Calculated properties

bare W(110) versus amorphous Si₃N₄ with 4.3 NH₂ and 4.3 NH per nm², initial uptake of dichlorobis(cyclopentadienyl)hafnium after the inhibitor aniline (100 Pa; a layer with a one-molecule gap in each cell wherever it stays), precursor at 10 Pa
functional: transition-state theory on r2SCAN+rVV10 (no better than guessing on published processes)
remark: this method missed its lab check on sticking probabilities; first steps on ideal surfaces, not a film's selectivity; one patch of a glass that a learned potential made; the reference surface relaxed to a lower form; the slab has a lower form; this approach missed its lab check on selectivity; uptake on W(110) may be too high
log10 of the uptake selectivity for W(110) over Si₃N₄ (ratio of rates) at 150 °C: 8.2
log10 of the uptake selectivity for W(110) over Si₃N₄ (ratio of rates) at 250 °C: 7.1